Calculated properties

The reaction Ga(CH3)3(g) → Ga(CH3)2* + CH3* (dissociative adsorption; Ga(CH3)2 goes to the Ge rest atom and CH3 to the Ge adatom) at an adatom and the nearest rest atom (bare Ge and bare Ge) on clean adatom-covered Ge(111)-(2×2) surface (1.66 nm² surface cell) was studied in HSE06-D3(BJ)//r2SCAN+rVV10 (remark: not checked against measurements), where its adsorption energy before reaction (negative if bound) equals -0.95 eV and its reaction energy from separated reactants to product equals -1.67 eV.
Within r2SCAN+rVV10, the etch step (*Si)(*SiH)2Si(NH2) + HF(g) → (*Si)(*SiH)SiF(NH2) + *SiH2 (HF breaking the Si-Si chain bond) on hydrogen-terminated silicon (110) with one Si-H bond per top-layer atom (1.25 nm² surface cell) (remark: not checked against measurements) is found to have a reactant adsorption energy (negative if bound) of -0.53 eV, a product energy relative to the separated reactants of -0.13 eV and a product energy relative to the separated reactants at the best site found of -0.22 eV.
Within r2SCAN+rVV10, the reaction O-Hf(OtBu)3* + H2O → O-Hf(OH)(OtBu)2* + tBuOH (co-reactant's ligand exchange; following O-H* + Hf(OtBu)4 → O-Hf(OtBu)3* + tBuOH; the grafted Hf is bonded to two O of the surface) on hydroxylated monoclinic HfO2(-111), with 2.3 terminal OH and 2.3 bridging OH per nm² (1.31 nm² cell) (remark: not checked against measurements) is found to have an adsorption energy before reaction (negative if bound) of -1.37 eV, an energy of reaction between isolated reactants and isolated products of -0.23 eV, an E<sub>rxn</sub> with the gaseous product still adsorbed, relative to the separated reactants of -1.50 eV and a desorption energy E<sub>des</sub> (gaseous product) of 1.27 eV.
The etch step (*Si)GeF3 + HF(g) → *SiH + GeF4(g) (HF breaking the last Ge-Si back bond; once the site has reacted with 2 F2) on Si<sub>0.5</sub>Ge<sub>0.5</sub>(100)(2×1) with two F per dimer (one on each atom) (at the Ge that starts bonded to F at 1.70, F at 1.76, F at 1.76, F at 2.27 and Si at 2.37 Å, whose 2.37 Å bond breaks, 1.22 nm² cell) was studied in RPBE//r2SCAN+rVV10 (remark: not checked against measurements; one random arrangement of the alloy), where its reactant adsorption energy (negative if bound) equals 0.10 eV.
The etch step (*O)SiF3 + HCOOH(g) → *OH + SiF3(OCHO)(g) (HCOOH breaking the last Si-O back bond; once the site has reacted with 2 HF) on α-cristobalite SiO2(101) with 4.9 single silanols per nm² (1.63 nm² cell) was studied in HSE06-D3(BJ)//r2SCAN+rVV10 with a ωB97M-V cluster correction (remark: not checked against measurements), where its reactant adsorption energy (negative if bound) equals -0.71 eV, its E(separated products) − E(separated reactants) equals 0.59 eV, its energy of reaction from infinitely separated reactants to surface-bound products prior to desorption equals -0.11 eV and its desorption energy E<sub>des</sub> of the volatile product equals 0.69 eV.
Within ωB97M-V//r2SCAN+rVV10 with a CCSD(T) cluster correction, the etch step (*N)2(*NH)Si(NH2) + HBr(g) → (*N)2(*NH)SiBr + NH3(g) (HBr replacing NH2) on β-Si3N4(0001) with 6.0 NH2 and 6.0 NH per nm² (1.50 nm² cell) (remark: not checked against measurements; a proton is already shared or passed in the adsorbed state) is found to have an adsorption energy before reaction (negative if bound) of -1.01 eV.
The reaction SiCl4(g) → SiCl3* + Cl* (dissociative adsorption; SiCl3 goes to the Ge atom and Cl to the Sn atom) at neighbouring atoms of two dimers in one row (bare Ge and bare Sn) on otherwise H-covered Ge(001)-2×1 (2.56 nm² cell) was studied in rev-vdW-DF2//r2SCAN+rVV10 (remark: not checked against measurements), where its adsorption energy before reaction (negative if bound) equals -0.40 eV and its reaction energy from separated reactants to product equals -1.43 eV.
The reaction O-H* + ZrI4 → O-ZrI3* + HI (first ligand exchange) on hydroxylated α-Al2O3(0001), with 15.3 bridging OH per nm² (1.37 nm² cell) was studied in r2SCAN+rVV10 (remark: not checked against measurements), where its reactant adsorption energy (negative if bound) equals -2.79 eV, its E(separated products) − E(separated reactants) equals -1.33 eV, its reaction energy from separated reactants to separated products at the most favorable site found equals -1.99 eV, its net energy change for adsorption plus surface reaction, starting from separated reactants and excluding product desorption equals -1.79 eV and its desorption energy of the gaseous byproduct equals 0.46 eV.
Within ωB97M-V//r2SCAN+rVV10, the reaction PH3(g) + Cl* → PH2* + HCl(g) (exchange with a surface group; the molecule's H atom bonds to the surface group's Cl atom, and the rest of the molecule stays on the surface) at a surface Ga atom on GaSb (110) surface, otherwise clean (H on an adjacent Sb, 1.58 nm² surface cell) (remark: not checked against measurements) is found to have an adsorption energy before reaction (negative if bound) of -0.98 eV, an energy of reaction between isolated reactants and isolated products of 0.75 eV, an E<sub>rxn</sub> with the gaseous product still adsorbed, relative to the separated reactants of 0.26 eV and a desorption energy E<sub>des</sub> (gaseous product) of 0.49 eV.
The ligand transfer Cl* + Hdmae → dmae* + HCl (dmae = 2-dimethylaminoethoxide), which hands dmae to a top Mg atom (originally bonded to 5 Cl) on (10-14)-oriented MgCl<sub>2</sub> surface (1.56 nm² surface cell) was studied in ωB97M-V//r2SCAN+rVV10 (remark: not checked against measurements), where its adsorption energy before reaction (negative if bound) equals -1.62 eV, its energy change from the separated reactants to the products as adsorbed, desorption not included equals -0.77 eV and its ΔE (separated reactants → separated products, most stable surface structure found) equals -0.78 eV.
The reaction O-SnMe3* + H2O → O-SnMe2(OH)* + CH4 (co-reactant's ligand exchange; following O-H* + SnMe4 → O-SnMe3* + CH4; the grafted Sn is bonded to one O of the surface) on hydroxylated rutile-SnO<sub>2</sub>(110) carrying 4.7 terminal OH nm⁻² and 4.7 bridging OH nm⁻² (1.29 nm² surface cell) was studied in HSE06-D3(BJ)//r2SCAN+rVV10 (remark: not checked against measurements; sensitive to the slab's thickness), where its adsorption energy before reaction (negative if bound) equals -0.71 eV.
The ligand transfer F* + HI → I* + HF, which hands I to a top In atom (originally bonded to 3 O and 3 F) on fluorinated bixbyite In2O3(111), with 3.4 F per nm² (1.78 nm² cell) was studied in HSE06-D3(BJ)//r2SCAN+rVV10 (remark: not checked against measurements; the reagent may bind far more strongly at the surface's O), where its adsorption energy before reaction (negative if bound) equals -0.36 eV.
Within r2SCAN+rVV10, the ligand transfer F* + CH3OH → OCH3* + HF, which hands OCH3 to a top Zn atom (originally bonded to 4 F and 1 O) on fluorinated hexagonal wurtzite (P6_3mc) ZnO(10-10) with 11.9 F/nm² (1.34 nm² surface cell) (remark: not checked against measurements; the surface is metastable, as it has a lower form) is found to have an adsorption energy before reaction (negative if bound) of -1.01 eV, an E<sub>rxn</sub>, isolated reactants to isolated products of -0.04 eV, an energy change from the separated reactants to the products as adsorbed, desorption not included of -0.46 eV and a desorption energy of the product molecule of 0.41 eV.
Within HSE06-D3(BJ)//r2SCAN+rVV10, the ligand transfer F* + Ti(NMe2)4 → NMe2* + TiF(NMe2)3, which hands NMe2 to a top Hf atom (originally bonded to 6 F) on (100)-oriented HfF<sub>4</sub> surface (1.52 nm² surface cell) (remark: not checked against measurements) is found to have an adsorption energy before reaction (negative if bound) of -1.83 eV, an E<sub>rxn</sub>, isolated reactants to isolated products of -0.52 eV, an energy change from the separated reactants to the products as adsorbed, desorption not included of -1.86 eV and a desorption energy of the product molecule of 1.34 eV.
The reaction GeH4(g) + NH2* → NH(GeH3)* + H2(g) (exchange with a surface group; the two bonds swap partners) at a surface Ga atom on GaN (10-10) surface, otherwise clean (H on an adjacent N, 1.32 nm² surface cell) was studied in HSE06-D3(BJ)//r2SCAN+rVV10 (remark: not checked against measurements), where its adsorption energy before reaction (negative if bound) equals -0.61 eV, its energy of reaction between isolated reactants and isolated products equals -0.27 eV, its E<sub>rxn</sub> with the gaseous product still adsorbed, relative to the separated reactants equals -0.46 eV and its desorption energy E<sub>des</sub> (gaseous product) equals 0.19 eV.
The reaction Si2Cl6 → SiCl3* + SiCl3* (dissociative adsorption; SiCl3 = trichlorosilyl) on Ru(0001) with an ordered (2×2) adlayer of hcp-site O at θ = 1/4 (1.01 nm² surface cell) was studied in RPBE//r2SCAN+rVV10 (remark: not checked against measurements; a more strongly bound state lies off this path), where its adsorption energy before reaction (negative if bound) equals 0.76 eV.
Within rev-vdW-DF2//r2SCAN+rVV10, the reaction MeOH → OMe* + H* (dissociative adsorption) on bare InAs film surface, (110) orientation (1.57 nm² surface cell) (remark: not checked against measurements) is found to have an adsorption energy before reaction (negative if bound) of -0.76 eV, a reaction energy from separated reactants to product of 0.26 eV and an energy of the product at the best site found, relative to the separated reactants of -0.05 eV.
Within RPBE//r2SCAN+rVV10, the reaction SiH2Cl2(g) → SiH2Cl* + Cl* (dissociative adsorption; SiH2Cl goes to the N rest atom and Cl to the Al adatom) at an adatom and the nearest rest atom (bare Al and bare N) on clean Al-adatom AlN(000-1)-(2×2) surface (1.00 nm² surface cell) (remark: not checked against measurements) is found to have an adsorption energy before reaction (negative if bound) of -0.39 eV and a reaction energy from separated reactants to product of -3.28 eV.
Within rev-vdW-DF2//r2SCAN+rVV10, the reaction O-Zr(C5H5)(NMe2)2* + H2O → O-Zr(C5H5)(NMe2)(OH)* + HNMe2 (co-reactant's ligand exchange; following O-H* + ZrCp(NMe2)3 → O-Zr(C5H5)(NMe2)2* + HNMe2; the grafted Zr is bonded to one O and one OH of the surface) on La<sub>2</sub>O<sub>3</sub> (0001) (hexagonal, hydroxylated, 10.0 OH/nm²) (1.20 nm² surface cell) (remark: not checked against measurements) is found to have an adsorption energy before reaction (negative if bound) of -0.78 eV, an energy of reaction between isolated reactants and isolated products of -0.90 eV, an E<sub>rxn</sub> with the gaseous product still adsorbed, relative to the separated reactants of -0.93 eV and a desorption energy E<sub>des</sub> (gaseous product) of 0.04 eV.